- Ba4GaGe7 in #187: PBEsol volume 27.0 Å³/atom
- MnFe2Co in #187: PBEsol volume 10.0 Å³/atom